Computed values

[DFT (r2SCAN)] ZnPt₂ScCa [I4̄m2]: interband ε2 (0.5 eV) = 56, interband ε2 (0.75 eV) = 30, interband ε2 (1 eV) = 23, interband ε2 (1.25 eV) = 17, interband ε2 (1.5 eV) = 14, interband ε2 (2 eV) = 9.8
[DFT (r2SCAN)] MoWNb₃ [C2/m]: interband ε2 (3 eV) = 20, interband ε2 (5 eV) = 24
[DFT (r2SCAN)] GaRuMg₂Ba [P4/mmm]: interband ε2 (3 eV) = 9.9, interband ε2 (5 eV) = 6.4
[r2SCAN+U+rVV10] NiOBr [P4/nmm]: interband ε2 (3 eV) = 0.28, interband ε2 (5 eV) = 0.92
[DFT (r2SCAN)] InZn₂Pd₂ [P4/mbm]: interband ε2 (0.5 eV) = 64, interband ε2 (0.75 eV) = 21, interband ε2 (1 eV) = 17, interband ε2 (1.25 eV) = 29, interband ε2 (1.5 eV) = 27, interband ε2 (2 eV) = 12
[DFT (r2SCAN)] Mg3In6Ga2 [I4/mmm]: interband ε2 (0.5 eV) = 62, interband ε2 (0.75 eV) = 42, interband ε2 (1 eV) = 41, interband ε2 (1.25 eV) = 45, interband ε2 (1.5 eV) = 45, interband ε2 (2 eV) = 40
[r2SCAN+rVV10] Ag₃TeSe₂ [P2₁/m]: interband ε2 (0.5 eV) = 29, interband ε2 (0.75 eV) = 22, interband ε2 (1 eV) = 13, interband ε2 (1.25 eV) = 9.8, interband ε2 (1.5 eV) = 8.7, interband ε2 (2 eV) = 10
[DFT (r2SCAN)] Mg₂₃La₆Se [Fm3̄m]: interband ε2 (0.5 eV) = 59, interband ε2 (0.75 eV) = 72, interband ε2 (1 eV) = 55, interband ε2 (1.25 eV) = 40, interband ε2 (1.5 eV) = 35, interband ε2 (2 eV) = 18
[DFT (r2SCAN)] ScPtP [Pnma]: interband ε2 (0.5 eV) = 21, interband ε2 (0.75 eV) = 17, interband ε2 (1 eV) = 14, interband ε2 (1.25 eV) = 14, interband ε2 (1.5 eV) = 17, interband ε2 (2 eV) = 21
[DFT (r2SCAN)] Au₅Sc₆ [Immm]: interband ε2 (0.5 eV) = 96, interband ε2 (0.75 eV) = 64, interband ε2 (1 eV) = 28, interband ε2 (1.25 eV) = 17, interband ε2 (1.5 eV) = 11, interband ε2 (2 eV) = 6.9
[DFT (r2SCAN)] Zn₂Lu [Imma]: interband ε2 (0.5 eV) = 51, interband ε2 (0.75 eV) = 68, interband ε2 (1 eV) = 48, interband ε2 (1.25 eV) = 26, interband ε2 (1.5 eV) = 18, interband ε2 (2 eV) = 12
[DFT (r2SCAN)] Bi₃SrBa₄O₁₂ [C2/m]: interband ε2 (3 eV) = 1.5, interband ε2 (5 eV) = 1.1
[DFT (r2SCAN)] Pt₄PdSr₂Sb₃ [P4̄m2]: interband ε2 (3 eV) = 8.3, interband ε2 (5 eV) = 5.9
[DFT (r2SCAN)] AlGa₃In [C2/m]: interband ε2 (3 eV) = 9.8, interband ε2 (5 eV) = 1.9
[DFT (r2SCAN)] Zn₃CuCa₃ [C2/m]: interband ε2 (0.5 eV) = 99, interband ε2 (0.75 eV) = 50, interband ε2 (1 eV) = 30, interband ε2 (1.25 eV) = 21, interband ε2 (1.5 eV) = 17, interband ε2 (2 eV) = 9.4
[DFT (r2SCAN)] TiCrAl6 [P4/mmm]: interband ε2 (0.5 eV) = 42, interband ε2 (0.75 eV) = 49, interband ε2 (1 eV) = 38, interband ε2 (1.25 eV) = 31, interband ε2 (1.5 eV) = 29, interband ε2 (2 eV) = 27
[DFT (r2SCAN)] TiSmGe [P4/nmm]: interband ε2 (3 eV) = 11, interband ε2 (5 eV) = 8.9
[DFT (r2SCAN)] Zn₂Au₂Mg₂Ca [R3̄m]: interband ε2 (3 eV) = 7.6, interband ε2 (5 eV) = 5.6
[DFT (r2SCAN)] Nb12RhSn3 [Pmmm]: interband ε2 (0.5 eV) = 115, interband ε2 (0.75 eV) = 73, interband ε2 (1 eV) = 52, interband ε2 (1.25 eV) = 47, interband ε2 (1.5 eV) = 39, interband ε2 (2 eV) = 29
[DFT (r2SCAN)] La3Ir2Zn9 [Immm]: interband ε2 (3 eV) = 12, interband ε2 (5 eV) = 7.5
[DFT (r2SCAN)] AuNb₆Ti [Amm2]: interband ε2 (3 eV) = 17, interband ε2 (5 eV) = 14
[DFT (r2SCAN)] AlNiHf [P6̄2m]: interband ε2 (3 eV) = 16, interband ε2 (5 eV) = 8.9
[DFT (r2SCAN)] PdLiF₆ [R3̄]: interband ε2 (0.5 eV) = 3.5, interband ε2 (0.75 eV) = 0.04, interband ε2 (1 eV) = 0.26, interband ε2 (1.25 eV) = 1.4, interband ε2 (1.5 eV) = 1.9, interband ε2 (2 eV) = 1.5
[DFT (r2SCAN)] SrNiPtGa2 [P4/nmm]: interband ε2 (3 eV) = 6.5, interband ε2 (5 eV) = 5.3